1. Pb4Te3Se, sheet: rev-vdW-DF2 (remark: doubtful: the cell and its end members may not have kept one structure) E_mix (reference: PbSe and PbTe sheets of the same type) 13.31 meV per atom
2. monoclinic Cu₃Se₂ (space group Cm, #8), neutral vacancy on the copper sublattice (7-fold site), 30-atom cell, Cu-rich growth conditions: PET-MAD-S 1.6 (machine-learned potential) E_f 0.56 eV
3. FeS₂, (001)-oriented film, ≈8 Å thick, S → Te substitution at the outermost S sites: HSEsol ionization potential (IP) 5.32 eV
4. rhombohedral Co₂PdNi (space group R3̄m, #166): PBEsol volume 11.6 Å^3/atom
5. orthorhombic GeSi₁₁ (space group Pmm2, #25), neutral interstitial hydrogen, supercell size: 24 atoms: SCAN (remark: doubtful) net spin magnetic moment per cell 0.283 μ_B, largest local spin magnetic moment μ_spin 0.027 μ_B
6. open-framework Si (Si24), neutral silicon interstitial, 36-atom cell, chemical potentials of the pure elements: MACE-MPA-0 (machine-learned potential) E_f 1.46 eV
7. tetragonal PtCu₂(001) surface (space group I4/mmm, #139), film thickness 19.6 Å: PBE (remark: doubtful: it includes the strain energy of another functional's geometry) surface energy 1.56 J/m^2
8. orthorhombic Cd₂STe (space group Pmn2₁, #31): r2SCAN bulk modulus B_0 49 GPa